Simulation summary

According to PBEsol ΔSCF on r2SCAN+rVV10 geometries, an O atom (in Cl3HOV; bonded to H and V; donating an H bond to O) of the adsorbed product of the step O-H* + VOCl3 → O-VCl3(OH)* on SiO$_{2}$(101) (α-cristobalite, single SiOH: 4.9 nm⁻²) (coverage 0.61 per nm²) (remark: its lab check passed, but had no case like this; the product may have lower forms) has an E$_{B}$(O 1s) (adsorbate-free surface E$_{vac}$ = 0, calibrated to one experimental line) of 537.65 eV and an O 1s chemical shift referenced to the substrate's own O 1s line of -0.29 eV.